Computed values

Compound; System; Method; Remark; Result
alpha-quartz SiO2; copper–carbon defect pair (Cu_i–C_Si), charge +1, C2 symmetry, local vibrational mode: the 3rd highest of 4, in a phonon gap; PBEsol at r2SCAN's lattice; "its lab check passed, but had no case like this; the structure may be metastable in r2SCAN"; mode frequency (harmonic) 916 1/cm
RuAl (CsCl structure) Σ3 (111)[1-10] STGB containing P substituted for Ru; areal solute density 1.62 atoms/nm²; PBEsol + Landauer transport; "the same calculation in r2SCAN missed its lab check on pure metals' clean boundaries; may not be converged"; "increase in resistance-area product over the clean boundary 0.37 fΩ m²; ASR (area-specific resistance) 1.86 fΩ m²; mean electron reflection probability 72.0 %; areal Landauer conductance 0.3864 ×10¹⁵ S/m²"